crystal & symmetry & theory & result \\
\hline
PdGaAl & I4mm & DFT (r2SCAN) & mean atoms-in-molecules (AIM) charge on Pd -1.34 e; mean atoms-in-molecules (AIM) charge on Ga -0.15 e; mean atoms-in-molecules (AIM) charge on Al 1.48 e \\
FeNi$_{3}$ & Pmmm & DFT (r2SCAN) & mean atoms-in-molecules (AIM) charge on Fe 0.42 e; mean atoms-in-molecules (AIM) charge on Ni -0.14 e \\
La$_{3}$Zn$_{9}$Al$_{2}$ & Immm & DFT (r2SCAN) & mean atoms-in-molecules (AIM) charge on La 1.36 e; mean atoms-in-molecules (AIM) charge on Zn -0.54 e; mean atoms-in-molecules (AIM) charge on Al 0.41 e \\
ZrTi$_{2}$Ni$_{2}$Pd$_{2}$As$_{4}$ & Pm & DFT (r2SCAN) & mean atoms-in-molecules (AIM) charge on Zr 1.61 e; mean atoms-in-molecules (AIM) charge on Ti 1.46 e; mean atoms-in-molecules (AIM) charge on Ni -0.15 e; mean atoms-in-molecules (AIM) charge on Pd -0.42 e; mean atoms-in-molecules (AIM) charge on As -0.85 e \\
Rb2KInBr4 & P2/m & r²SCAN+rVV10 & mean atoms-in-molecules (AIM) charge on Rb 0.83 e; mean atoms-in-molecules (AIM) charge on K 0.84 e; mean atoms-in-molecules (AIM) charge on In 0.72 e; mean atoms-in-molecules (AIM) charge on Br -0.81 e \\
YMg$_{3}$Ag$_{2}$ & P6/mmm & DFT (r2SCAN) & mean atoms-in-molecules (AIM) charge on Y 1.56 e; mean atoms-in-molecules (AIM) charge on Mg 1.24 e; mean atoms-in-molecules (AIM) charge on Ag -2.63 e \\
Ag6Zn5Sn & P2/m & DFT (r2SCAN) & mean atoms-in-molecules (AIM) charge on Ag -0.25 e; mean atoms-in-molecules (AIM) charge on Zn 0.27 e; mean atoms-in-molecules (AIM) charge on Sn 0.14 e \\
ScPdPt$_{6}$ & P4/mmm & DFT (r2SCAN) & mean atoms-in-molecules (AIM) charge on Sc 1.72 e; mean atoms-in-molecules (AIM) charge on Pd 0.15 e; mean atoms-in-molecules (AIM) charge on Pt -0.31 e \\
Ni4B2S6O25 & P-3 & r²SCAN+U & mean atoms-in-molecules (AIM) charge on Ni 1.48 e; mean atoms-in-molecules (AIM) charge on B 2.47 e; mean atoms-in-molecules (AIM) charge on S 4.12 e; mean atoms-in-molecules (AIM) charge on O -1.42 e \\
Tl5Hg2I4Br5 & I4/mcm & r²SCAN+rVV10 & mean atoms-in-molecules (AIM) charge on Tl 0.67 e; mean atoms-in-molecules (AIM) charge on Hg 0.54 e; mean atoms-in-molecules (AIM) charge on I -0.37 e; mean atoms-in-molecules (AIM) charge on Br -0.59 e \\
Hf$_{4}$ZrZn & P4/mmm & DFT (r2SCAN) & mean atoms-in-molecules (AIM) charge on Hf 0.25 e; mean atoms-in-molecules (AIM) charge on Zr 0.17 e; mean atoms-in-molecules (AIM) charge on Zn -1.15 e \\
FePd$_{4}$ZnGa$_{2}$ & P4/mmm & DFT (r2SCAN) & mean atoms-in-molecules (AIM) charge on Fe 0.70 e; mean atoms-in-molecules (AIM) charge on Pd -0.56 e; mean atoms-in-molecules (AIM) charge on Zn 0.50 e; mean atoms-in-molecules (AIM) charge on Ga 0.53 e \\
CuClF$_{2}$ & P$\bar{1}$ & r²SCAN+rVV10 & mean atoms-in-molecules (AIM) charge on Cu 1.38 e; mean atoms-in-molecules (AIM) charge on Cl 0.02 e; mean atoms-in-molecules (AIM) charge on F -0.70 e \\
Hf2V4Ga3C3 & C2/c & DFT (r2SCAN) & mean atoms-in-molecules (AIM) charge on Hf 1.66 e; mean atoms-in-molecules (AIM) charge on V 1.19 e; mean atoms-in-molecules (AIM) charge on Ga -0.79 e; mean atoms-in-molecules (AIM) charge on C -1.90 e \\
MgRhAsO$_{6}$ & P$\bar{3}$1c & DFT (r2SCAN) & mean atoms-in-molecules (AIM) charge on Mg 1.78 e; mean atoms-in-molecules (AIM) charge on Rh 1.79 e; mean atoms-in-molecules (AIM) charge on As 2.86 e; mean atoms-in-molecules (AIM) charge on O -1.07 e \\
CoNiRhIr & R3m & DFT (r2SCAN) & mean atoms-in-molecules (AIM) charge on Co 0.28 e; mean atoms-in-molecules (AIM) charge on Ni 0.02 e; mean atoms-in-molecules (AIM) charge on Rh -0.06 e; mean atoms-in-molecules (AIM) charge on Ir -0.24 e \\